Calculated properties

When an O atom (in C2H3O2; bonded to C, and to Zn of the surface) of reacted acetic acid (split into C2H3O2 (on In and Zn) and H (on O)) on InGaZnO4 (amorphous, bare surface) (adsorbed at an areal density of 0.86/nm²) is calculated with HSE06 ΔSCF on r2SCAN+rVV10 geometries (remark: not checked against measurements; one small patch, and a learned potential made the glass; other products may be lower), the O 1s core-level shift (CLS) from the line of O bound to C in gas-phase AcOH is -0.12 eV.